Computed values

| formula | space group | system | functional | remark | result |
|---|---|---|---|---|---|
| Pb3SnSe4 | P4/mmm | (110) surface, 12.1 Å film | r²SCAN | - | ionization potential 4.4 eV |
| PuCl3 | P63/m | neutral He interstitial, 24-atom cell, Pu-rich | optPBE-vdW | doubtful: it includes the strain energy of another functional's geometry | formation energy 0.1 eV |
| NbAsTe | C2/m | - | r²SCAN | - | lattice constant a 6.493 Å; lattice constant b 13.03 Å; lattice constant c 3.676 Å |
| tetragonal CuZr8 | I4/mmm | - | PBEsol | without LO-TO splitting | highest zone-center phonon 192 cm-1 |
| alpha-cristobalite BeF2 | P41212 | (001) surface, 8.3 Å film | LDA | - | theoretical smallest direct gap 6.731 eV |
| cubic Al12Mo | Im-3 | niobium-on-molybdenum substitution (Nb_Mo), 1/4 substitution | r2SCAN+SOC | doubtful | substitution energy 0.5 eV |
| HfO2 | - | slab cut parallel to the (100) plane, thickness ≈ 7 Å | HSEsol | - | theoretical smallest direct gap 5.358 eV |
| VFe2Sn3 | Cmmm | - | PBEsol | - | density of states within about 0.4 eV of the Fermi level 0.894 states/eV per atom; spin polarisation near the Fermi level 13.51 %; largest spin moment on one atom 1.825 μB |
| monoclinic Ga2Ni5Pt2 (001) | C2/m | 11.0 Å thin film | r²SCAN | - | mean distance to the nearest neighbour 2.474 Å; distance between the film's outermost nuclei 9.130 Å; shortest distance between two atoms 2.417 Å |
| trigonal CuNi2Co2 (10-10) | P-3m1 | 4.3 Å thin film | PBEsol+DMFT | - | largest lasting moment of a d shell in the paramagnet 1.621 μB; largest instantaneous moment of a d shell 1.869 μB; mass enhancement of the quasiparticles 4.128 |
| cubic NpCs2Br6 (111) | Fm-3m | 6.3 Å thin film | PET-OMat-S (machine-learned potential) | - | surface energy 0.0 J/m2 |
| tetragonal CuRh2Zr | P4/mmm | neutral rhodium vacancy (V_Rh), 32-atom cell, chemical potentials of the pure elements | SOGGA | doubtful: it includes the strain energy of another functional's geometry | formation energy 2.0 eV |
| trigonal Al3CuNiPdY3 | P3 | neutral nickel on the aluminum site (Ni_Al), 27-atom cell, chemical potentials of the pure elements | MACE-MPA-0 (machine-learned potential) | - | formation energy 0.9 eV |
| orthorhombic ZnSr2O3 | Pnma | bromine-on-oxygen substitution (Br_O) (site 1 of 3), 1/24 substitution | r2SCAN+D4 | - | substitution energy 4.4 eV |
| tetragonal GaFe2Si | P4/mmm | neutral iron vacancy (V_Fe), supercell size: 32 atoms | PBEsol | - | density of states within about 0.4 eV of the Fermi level 0.842 states/eV per atom; spin polarisation near the Fermi level -17.30 %; largest spin moment on one atom 0.747 μB |
| Cs4Te3Se3 | P1 | - | mBJ | - | hole mass (harmonic mean over directions) 2.788 m_e |
| orthorhombic ordered Cs0.5Rb1.5IrClBr5 | Pmm2 | - | r²SCAN | - | mean distance from Rb to its 12 nearest neighbours 3.693 Å |
| trigonal Zn2CdS3 | P31m | - | BLYP+D3 | - | theoretical smallest direct gap 1.797 eV |
| rhombohedral Ga2LuLaO6 | R32 | - | r²SCAN | doubtful | hole mass (harmonic mean over directions) 1.744 m_e |
| tetragonal Pd5YTe | P4/mmm | gadolinium-on-yttrium substitution (Gd_Y), 1/4 substitution | SCAN+rVV10 | - | density of states within about 0.4 eV of the Fermi level 0.341 states/eV per atom; spin polarisation near the Fermi level -0.01 %; net spin moment of the cell 7.108 μB; largest spin moment on one atom 6.916 μB |
| monoclinic MnBiSe3 (010) | P21/m | 3.6 Å thin film | HSE06 | - | magnetic moment 0.8 μB/atom |
| Hf3Te2 | I4/mmm | Al substituting for Hf (10-fold site), 6.67% Al | r2SCAN+D3(BJ) | - | lattice constant a 3.662 Å; lattice constant c 18.09 Å; mean distance from the doped site to its 10 nearest neighbours 3.072 Å; change in volume per atom -1.729 % |
| BaAgSn | P4/nmm | (100) surface, 7.3 Å film | HSE06 | doubtful | density of states within about 0.2 eV of the Fermi level 0.667 states/eV per atom |
| tetragonal SnIn3 | P4/mmm | lead-on-tin substitution (Pb_Sn), 1/8 substitution | vdW-DF3-opt2 | - | substitution energy 0.0 eV |